- ScGa4Al3N8 (space group Cm), substitutional silicon on the gallium site (site 4 of 4), 1-in-8 replacement: GGA-PBEsol (remark: doubtful: this method may have relaxed the cell to another structure than the given one) total spin magnetic moment of the cell 0.091 μ_B, largest local magnetic moment (spin contribution) 0.015 μ_B
- TiO2-II (space group Pbcn), Co substituting for Ti, 6.25% Co: optPBE-vdW total spin magnetic moment of the cell 0.999 μ_B, largest local magnetic moment (spin contribution) 0.605 μ_B
- CuFeCo4Se8 (space group I-4m2), neutral vacant selenium site (next to 3 Co and 1 Cu), 28-atom supercell: HSE (remark: not the ground state; doubtful) total spin magnetic moment of the cell 6 μ_B, largest local magnetic moment (spin contribution) 3.554 μ_B
- Mg3Zn3S4Se2 (space group Cm), substitutional phosphorus on the selenium site (next to 2 Mg and 2 Zn), 1-in-6 replacement: r²SCAN total spin magnetic moment of the cell 1 μ_B, largest local magnetic moment (spin contribution) 0.415 μ_B
- Sr3Sn2O7 (space group Cmcm), substitutional hydrogen on the oxygen site (site 1 of 4), 1-in-28 replacement: PBEsol+D3(BJ) (remark: doubtful: the moment doesn't fit the electron count, so bands are partly filled on this k-mesh) total spin magnetic moment of the cell 0.782 μ_B, largest local magnetic moment (spin contribution) 0.117 μ_B
- In5AlP6 (space group Pmm2), neutral vacant phosphorus site (site 3 of 4), 24-atom supercell: GGA-PBEsol (remark: doubtful) total spin magnetic moment of the cell 0.443 μ_B, largest local magnetic moment (spin contribution) 0.037 μ_B
- hexagonal Y2O3 (space group P-3m1), substitutional phosphorus on the oxygen site (6-fold site), 1-in-27 replacement: GGA-PBEsol total spin magnetic moment of the cell 1 μ_B, largest local magnetic moment (spin contribution) 0.496 μ_B
- B1 MgSe, substitutional manganese on the magnesium site, 1-in-27 replacement: GGA-PBEsol total spin magnetic moment of the cell 5 μ_B, largest local magnetic moment (spin contribution) 4.376 μ_B
- BaCa2MgSi2O8 (space group P-3), substitutional silver on the calcium site, 1-in-6 replacement: r²SCAN total spin magnetic moment of the cell 1 μ_B, largest local magnetic moment (spin contribution) 0.410 μ_B
- CdZnIn4O8 (space group R3m), neutral In vacancy (4-fold site), 28-atom cell: GGA-PBEsol total spin magnetic moment of the cell 3 μ_B, largest local magnetic moment (spin contribution) 0.557 μ_B
- Sc3InAl2N6 (space group C2/m), neutral vacant scandium site (site 2 of 2), 36-atom supercell: GGA-PBEsol (remark: doubtful: the moment doesn't fit the electron count, so bands are partly filled on this k-mesh) total spin magnetic moment of the cell 0.520 μ_B, largest local magnetic moment (spin contribution) 0.079 μ_B
- Cs2TlTiCl6 (space group Fm-3m), substitutional platinum on the titanium site, 1-in-4 replacement: r²SCAN-L (remark: doubtful: the cell's symmetry or starting geometry may have kept it from a lower structure) total spin magnetic moment of the cell 4 μ_B, largest local magnetic moment (spin contribution) 0.798 μ_B
- MnGaGe (space group P4/nmm), substitutional lead on the gallium site, 1-in-8 replacement: GGA-PBEsol (remark: doubtful) total spin magnetic moment of the cell 12.31 μ_B
- SrSiO3 (space group Pm-3m), substitutional erbium on the strontium site, doped with 25% erbium: r²SCAN (remark: doubtful) total spin magnetic moment of the cell 2.417 μ_B, largest local magnetic moment (spin contribution) 2.413 μ_B
- TlAu3O6 (space group C2/m), substitutional lead on the gold site (site 2 of 2), 1-in-9 replacement: BLYP total spin magnetic moment of the cell 0.997 μ_B, largest local magnetic moment (spin contribution) 0.176 μ_B
- La2ZnPtO6 (space group C2/m), substitutional aluminum on the zinc site, 1-in-4 replacement: r²SCAN total spin magnetic moment of the cell 1 μ_B, largest local magnetic moment (spin contribution) 0.289 μ_B